Calculated properties

Mo4WS10 in #8 by rVV10 -> calculated energy band gap 0.9 eV [measured: Mo0.8W0.2S2 (alloy): optical gap = 1.82 eV (direct, exfoliated monolayer, photoluminescence gap)]
NiAs-type niobium monosulfide, (10-10) slab, d_slab = 16.9 Å by HSE12s -> calculated energy band gap 0.0 eV
CoAu5In2 in Pm by HSE06 hybrid DFT -> calculated energy band gap 0.0 eV
MnSbSe2Br in #62, (001) slab, d_slab = 12.7 Å by HSE06 hybrid DFT (remark: not the ground state) -> calculated energy band gap 1.3 eV